Calculations on interstitial oxygen near the interface between Si2N2O and Si(001) (0.6 Å deep in the Si from interface 2, bonds to 2 Si at charge 0 vs. 2 Si at charge -2) with hybrid DFT (HSE06) (remark: one site in one model; its rebonding leaves an atom further out short of a bond; the defect moves or rebonds away from this site) yield a M_tot (spin) for charge state -2 of 0.00 Bohr magnetons, a nearest-neighbor distance of the O atom, to Si, charge state -2 of 1.649 Å and an atomic charge of O in the intrinsic atomic orbital basis, charge state -2 of -0.91 e.